First-principles data

At the r2SCAN+rVV10 level, SOCl$_2$ adsorbed on the α-cristobalite SiO$_2$ (101) surface (4.9 single silanols nm⁻²) (molecularly adsorbed at 0.61 per nm²) shows a surface deformation energy of 0.11 eV, an E(adsorbate in adsorbed geometry) − E(relaxed free adsorbate) of 0.01 eV, an interaction energy of adsorbate and substrate frozen in their adsorbed geometries of -0.65 eV, an E$_c$^nl contribution to E$_{ads}$ of -0.20 eV, an adsorption ΔZPE of 0.02 eV and a highest adsorbate harmonic frequency of 1208 cm⁻¹.
At the r2SCAN+rVV10 level, SbH$_3$ on the bare copper (111) surface (molecularly adsorbed at 1.14 per nm²) (remark: at best metastable, as a reacted form is lower in r2SCAN+rVV10) shows a surface deformation energy of 0.01 eV, an E(adsorbate in adsorbed geometry) − E(relaxed free adsorbate) of 0.04 eV, an interaction energy of adsorbate and substrate frozen in their adsorbed geometries of -0.92 eV, an E$_c$^nl contribution to E$_{ads}$ of -0.27 eV, an adsorption ΔZPE of 0.04 eV and a highest adsorbate harmonic frequency of 1952 cm⁻¹.
According to r2SCAN+rVV10, Sn(NMe2)4 adsorbed on hydroxylated hexagonal La2O3(0001), with 10.0 OH per nm² (molecularly adsorbed at 0.83 per nm²) (remark: one of several forms of this termination; the surface is metastable, as it has a lower form; a bond of the surface opens) has a surface deformation energy of 1.41 eV, an E(adsorbate in adsorbed geometry) − E(relaxed free adsorbate) of 1.71 eV, an interaction energy of adsorbate and substrate frozen in their adsorbed geometries of -4.80 eV and an E$_c$^nl contribution to E$_{ads}$ of -1.03 eV.
At the r2SCAN+rVV10 level, TiCl4 adsorbed on graphite(0001) (molecularly adsorbed at 0.77 per nm²) shows a surface deformation energy of 0.00 eV, an E(adsorbate in adsorbed geometry) − E(relaxed free adsorbate) of 0.00 eV, an interaction energy of adsorbate and substrate frozen in their adsorbed geometries of -0.46 eV, an E$_c$^nl contribution to E$_{ads}$ of -0.34 eV, an adsorption ΔZPE of 0.01 eV and a highest adsorbate harmonic frequency of 498 cm⁻¹.
At the r2SCAN+rVV10 level, iPrOH adsorbed on bare α-Al2O3(0001) (molecularly adsorbed at 0.73 per nm²) shows a surface deformation energy of 0.31 eV, an E(adsorbate in adsorbed geometry) − E(relaxed free adsorbate) of 0.06 eV, an interaction energy of adsorbate and substrate frozen in their adsorbed geometries of -2.20 eV and an E$_c$^nl contribution to E$_{ads}$ of -0.29 eV.
At the r2SCAN+rVV10 level, Hf(OtBu)4 adsorbed on hydroxylated monoclinic ZrO2(-111), with 4.5 bridging OH per nm² (molecularly adsorbed at 0.56 per nm²) (remark: a bond of the surface opens) shows a surface deformation energy of 1.74 eV, an E(adsorbate in adsorbed geometry) − E(relaxed free adsorbate) of 3.20 eV, an interaction energy of adsorbate and substrate frozen in their adsorbed geometries of -7.76 eV and an E$_c$^nl contribution to E$_{ads}$ of -1.41 eV.
According to r2SCAN+rVV10, TiF$_4$ adsorbate on a clean NiSi(010) substrate, space group Pnma (No. 62, standard setting), b shortest (molecularly adsorbed at 0.89 per nm²) (remark: partly dissociated, with a bond stretched by over 18%; the thin slab distorts; the surface is metastable, as it has a lower form) has a surface deformation energy of 0.18 eV, an E(adsorbate in adsorbed geometry) − E(relaxed free adsorbate) of 4.21 eV, an interaction energy of adsorbate and substrate frozen in their adsorbed geometries of -6.19 eV, an E$_c$^nl contribution to E$_{ads}$ of -0.36 eV, an adsorption ΔZPE of 0.01 eV and a highest adsorbate harmonic frequency of 746 cm⁻¹.
According to r2SCAN+rVV10, SiH$_2$I$_2$ adsorbed on Ru(0001) precovered with 1 ML H in fcc hollows (molecularly adsorbed at 0.99 per nm²) has a surface deformation energy of 0.00 eV, an E(adsorbate in adsorbed geometry) − E(relaxed free adsorbate) of 0.00 eV, an interaction energy of adsorbate and substrate frozen in their adsorbed geometries of -0.52 eV, an E$_c$^nl contribution to E$_{ads}$ of -0.41 eV, an adsorption ΔZPE of 0.00 eV and a highest adsorbate harmonic frequency of 2254 cm⁻¹.
At the r2SCAN+rVV10 level, HfCl$_4$/InP(100)-(2×2), P dimers with one H apiece (molecularly adsorbed at 0.72 per nm²) shows a surface deformation energy of 0.20 eV, an E(adsorbate in adsorbed geometry) − E(relaxed free adsorbate) of 1.10 eV, an interaction energy of adsorbate and substrate frozen in their adsorbed geometries of -2.54 eV, an E$_c$^nl contribution to E$_{ads}$ of -0.46 eV, an adsorption ΔZPE of 0.01 eV and a highest adsorbate harmonic frequency of 378 cm⁻¹.
According to r2SCAN+rVV10, O$_3$ adsorbed on the clean p(2×2) Si$_{0.5}$Ge$_{0.5}$(100) surface with buckled dimers (molecularly adsorbed at 0.82 per nm²) (remark: one random arrangement of the alloy; at best metastable, as a reacted form is lower in r2SCAN+rVV10) has a surface deformation energy of 0.52 eV, an E(adsorbate in adsorbed geometry) − E(relaxed free adsorbate) of 1.60 eV, an interaction energy of adsorbate and substrate frozen in their adsorbed geometries of -6.63 eV, an E$_c$^nl contribution to E$_{ads}$ of -0.15 eV, an adsorption ΔZPE of 0.03 eV and a highest adsorbate harmonic frequency of 889 cm⁻¹.
According to r2SCAN+rVV10, BuOH adsorbed on Mo(110), with half a layer of O in threefold hollows (2×1) (molecularly adsorbed at 0.89 per nm²) has a surface deformation energy of 0.10 eV, an E(adsorbate in adsorbed geometry) − E(relaxed free adsorbate) of 0.08 eV, an interaction energy of adsorbate and substrate frozen in their adsorbed geometries of -1.44 eV and an E$_c$^nl contribution to E$_{ads}$ of -0.47 eV.
According to r2SCAN+rVV10, iPrOH adsorbed on bare β-Ga2O3(010) (molecularly adsorbed at 0.73 per nm²) (remark: the surface is metastable, as it has a lower form) has a surface deformation energy of 0.37 eV, an E(adsorbate in adsorbed geometry) − E(relaxed free adsorbate) of 0.20 eV, an interaction energy of adsorbate and substrate frozen in their adsorbed geometries of -2.69 eV and an E$_c$^nl contribution to E$_{ads}$ of -0.32 eV.
At the r2SCAN+rVV10 level, HfCp(NMe2)3 adsorbed on amorphous HfO2 with 6.7 OH per nm² (molecularly adsorbed at 0.84 per nm²) (remark: one small patch, and a learned potential made the glass; at best metastable, as a reacted form is lower in r2SCAN+rVV10; a bond of the surface opens) shows a surface deformation energy of 1.06 eV, an E(adsorbate in adsorbed geometry) − E(relaxed free adsorbate) of 1.71 eV, an interaction energy of adsorbate and substrate frozen in their adsorbed geometries of -4.37 eV and an E$_c$^nl contribution to E$_{ads}$ of -0.75 eV.
At the r2SCAN+rVV10 level, SiH3(NMe2) adsorbed on bare Ge(100), with buckled dimers (p(2×2)) (molecularly adsorbed at 0.78 per nm²) shows a surface deformation energy of 0.21 eV, an E(adsorbate in adsorbed geometry) − E(relaxed free adsorbate) of 0.26 eV, an interaction energy of adsorbate and substrate frozen in their adsorbed geometries of -1.91 eV and an E$_c$^nl contribution to E$_{ads}$ of -0.40 eV.
At the r2SCAN+rVV10 level, CH4 adsorbed on a free monolayer of WS2 (coverage 0.72 per nm², intact) shows a surface deformation energy of 0.00 eV, an E(adsorbate in adsorbed geometry) − E(relaxed free adsorbate) of 0.00 eV, an interaction energy of adsorbate and substrate frozen in their adsorbed geometries of -0.12 eV, an E$_c$^nl contribution to E$_{ads}$ of -0.09 eV, an adsorption ΔZPE of 0.02 eV and a highest adsorbate harmonic frequency of 3145 cm⁻¹.
At the r2SCAN+rVV10 level, MoCl$_5$ on amorphous Si$_3$N$_4$ (4.3 NH$_2$ and 4.3 NH per nm²) (molecularly adsorbed at 0.86 per nm²) (remark: one small patch, and a learned potential made the glass; the surface is metastable, as it has a lower form) shows a surface deformation energy of 0.67 eV, an E(adsorbate in adsorbed geometry) − E(relaxed free adsorbate) of 0.77 eV, an interaction energy of adsorbate and substrate frozen in their adsorbed geometries of -3.05 eV, an E$_c$^nl contribution to E$_{ads}$ of -0.55 eV, an adsorption ΔZPE of 0.02 eV and a highest adsorbate harmonic frequency of 383 cm⁻¹.